{"compound": "Fe2Pt3Co3", "space_group": "P4mm", "method": "PBEsol", "formation energy [eV/atom]": -0.10}
{"compound": "Ge2CN4", "space_group": "Aea2", "method": "PBEsol", "remark": "doubtful", "formation energy [eV/atom]": 0.04}
{"compound": "Br3 Ca2 I1", "space_group": "P-6m2, No. 187", "method": "LDA", "formation energy [eV/atom]": -2.05}
{"compound": "half-Heusler HfPtGe", "space_group": "F-43m", "method": "LDA", "remark": "doubtful: it includes the strain energy of another functional's geometry", "formation energy [eV/atom]": -1.00}